Simulation summary

At the r²SCAN+rVV10 level, 4H-SrGeO₃ (stress-free, space group P21) (remark: not checked against measurements; the 4H hexagonal cell's phonons weren't tested) shows a shortest cell length of 5.437 Å, an intermediate unit-cell length of 5.437 Å, a largest lattice constant of 9.112 Å, a unit-cell volume per formula unit (V/Z) of 58.32 Å³ and a maximum deviation of the atoms from their ideal crystallographic positions of 0.23 Å.

At the DD-r²SCAN level, indium-site vanadium in cubic indium oxide (on the In site with 6 O neighbours at a mean 2.19 Å, net spin 0 μB at charge +2 and 1 μB at charge +1) shows an ε(+2/+1) − Ev of 1.80 eV and an Ec − ε(+2/+1) of 1.72 eV.

At the r²SCAN+rVV10 level, TiBr4 adsorbed on Si(100)-(2×1), with one H on each dimer atom (coverage 0.85 per nm², intact) shows a surface deformation energy of 0.01 eV, a deformation energy of the adsorbate of 0.01 eV, an interaction energy of the deformed adsorbate and surface of -0.41 eV, a nonlocal dispersion contribution to the adsorption energy of -0.32 eV, a change in vibrational zero-point energy (ZPE) due to adsorption of 0.01 eV and a highest harmonic wavenumber of the adsorbate of 392 cm⁻¹.

At the rev-vdW-DF2 level, an ordered monolayer of the silanetriol C6H3F5O3Si (O-H* + R-Si(OH)3 → O-Si(OH)2R* + H2O, R = pentafluorophenyl) on hydroxylated α-cristobalite SiO₂(101) with 4.9 OH/nm² as single silanols (2.45 molecules per nm², 1 per cell) (remark: not checked against measurements; the silanes aren't cross-linked) shows an energy of reaction per attached molecule starting from the unfunctionalised substrate and the gas (negative if downhill) of -1.04 eV and a grafting energy per unit area from the vapour onto the ungrafted surface (negative = favourable) of -2.5 eV/nm².

At the B3LYP-D4/C-PCM with no outer waters level, AsO₂(OH)²⁻ (aq) (trigonal pyramidal, singlet) shows a harmonic wavenumber of the highest-frequency mode of 3769 cm⁻¹.

At the B3LYP-D4/C-PCM with no outer waters level, Hf(C₂O₄)(OH)₄²⁻ (aq) (distorted octahedral, singlet, ligand bound by 2 carboxyl O; ligand, in any protonation state: oxalate) shows a harmonic wavenumber of the highest-frequency mode of 3848 cm⁻¹.

At the transition-state theory on r²SCAN+rVV10 level, SiH2I2 adsorbed on clean TiN(100) (1.16 nm² cell, gas at 10 Pa) (remark: not checked against measurements) shows a log10 of the equilibrium site occupancy (fraction of sites) by the intact molecule at 250 °C, neglecting reactions of 0.0.

According to r²SCAN on r²SCAN+rVV10 geometries, one Ne atom in BPSG with an atomic ratio B:P:Si = 3:2:14 (modeled as Si₂₈B₆P₄O₇₅) (at one cell's lowest site, centred 2.83 Å from the nearest atom of the undisturbed glass, closest contact Ne to O 2.86 Å) (remark: not checked against measurements; the glass is a bond-switching model) has an incorporation energy relative to the isolated gas species (negative if bound) of -0.06 eV.